Simulation summary

AuAlTeSe [Pmm2]
functional: PBE+D3(BJ)
lowest ω_opt(Γ) (< 0 if imaginary): -90.53 cm-1

trigonal ScAlN₂ [No. 156], at 3 GPa
functional: PBE
lowest ω_opt(Γ) (< 0 if imaginary): 203.0 cm-1
ε_∞ (isotropic average): 5.865

tetragonal SrCaSn₂O₆ [No. 121]
functional: PBE
lowest ω_opt(Γ) (< 0 if imaginary): -141.7 cm-1

orthorhombic Al₄Sb₃As [No. 38], (001) biaxial strain, ε_∥ = +1.6%, ε_⊥ = 0
functional: PET-OMAD-S (machine-learned potential)
lowest ω_opt(Γ) (< 0 if imaginary): 54.78 cm-1

tetragonal In₃PAs₂ [No. 119], (001) biaxial strain, ε_∥ = +3%, ε_⊥ = 0
functional: SevenNet-l3i5 (machine-learned potential)
lowest ω_opt(Γ) (< 0 if imaginary): 59.10 cm-1

orthorhombic Ta₃V₃Sb₂ [No. 25]
functional: PET-OMat-S (machine-learned potential)
lowest ω_opt(Γ) (< 0 if imaginary): 86.09 cm-1

trigonal In₈Te₂Se₃S₃ [No. 156]
functional: PET-MAD-S 1.6+D3(BJ) (machine-learned potential)
lowest ω_opt(Γ) (< 0 if imaginary): 11.38 cm-1

orthorhombic Bi₂RuTiO₆ [No. 25]
functional: PET-OMat-S (machine-learned potential)
lowest ω_opt(Γ) (< 0 if imaginary): -174.5 cm-1

Zn2SSe [P3m1], +1% biaxial strain in the (0001) plane
functional: SevenNet-0 (machine-learned potential)
lowest ω_opt(Γ) (< 0 if imaginary): 67.85 cm-1

rock-salt yttrium monoarsenide, -1.5% [001] uniaxial strain
functional: PBEsol
lowest ω_opt(Γ) (< 0 if imaginary): 187.5 cm-1

trigonal RuNi₂Si₆ [No. 164]
functional: SevenNet-0 (machine-learned potential)
lowest ω_opt(Γ) (< 0 if imaginary): 39.83 cm-1

orthorhombic titanium orthosilicate [No. 65], same cell size and shape as SiGeO₄
functional: PBE
lowest ω_opt(Γ) (< 0 if imaginary): 131.4 cm-1

trigonal ScAl₃O₆ [No. 164], biaxial ε_∥ = -2%, (0001) plane
functional: PBEsol
lowest ω_opt(Γ) (< 0 if imaginary): 137.6 cm-1
ε_∞ (isotropic average): 3.670
zero-frequency electronic refractive index (directional average): 1.916
birefringence (n_e − n_o): -0.073

tetragonal Fe₄RhCo₃ [No. 123]
functional: PBEsol
lowest ω_opt(Γ) (< 0 if imaginary): 132.4 cm-1

SnGeO4 [Cmmm]
functional: LDA
lowest ω_opt(Γ) (< 0 if imaginary): 127.6 cm-1

graphite (carbon) [No. 194], biaxial ε_∥ = +1%, (0001) plane
functional: GFN1-xTB (tight binding)
lowest ω_opt(Γ) (< 0 if imaginary): 21.97 cm-1

orthorhombic Mg₂ZrGeO₆ [No. 25]
functional: MACE-MPA-0+D3(BJ) (machine-learned potential)
lowest ω_opt(Γ) (< 0 if imaginary): -89.87 cm-1

trigonal In₃GaSe₃S [No. 156]
functional: LDA
lowest ω_opt(Γ) (< 0 if imaginary): 15.92 cm-1

GaAl2PAs2 [I-4m2], +3% biaxial strain in the (001) plane
functional: r2SCAN
lowest ω_opt(Γ) (< 0 if imaginary): 87.13 cm-1

rhombohedral Li₉P₂N [No. 166]
functional: PBEsol
lowest ω_opt(Γ) (< 0 if imaginary): -88.11 cm-1
ε_∞ (isotropic average): 5.721
zero-frequency electronic refractive index (directional average): 2.392

TiNbRu2 [Fm-3m]
functional: PBEsol
lowest ω_opt(Γ) (< 0 if imaginary): 177.7 cm-1

orthorhombic WMo [No. 65], (010) biaxial strain, ε_∥ = +1.5%, ε_⊥ = 0
functional: EAM (force field)
lowest ω_opt(Γ) (< 0 if imaginary): 141.3 cm-1

wurtzite zinc monosulfide [No. 186]
functional: PBEsol
lowest ω_opt(Γ) (< 0 if imaginary): 69.09 cm-1
ε_∞ (isotropic average): 6.021
zero-frequency electronic refractive index (directional average): 2.454
birefringence (n_e − n_o): 0.026
observed: ZnS (phase not stated): electronic permittivity 5.13; ZnS (wurtzite, P63mc): size of the birefringence 0.02; ZnS (zincblende, F-43m): refractive index 2.37 (average index)

rhombohedral CeYLu₂O₆ [No. 155]
functional: MACE-MPA-0 (machine-learned potential)
lowest ω_opt(Γ) (< 0 if imaginary): -178.2 cm-1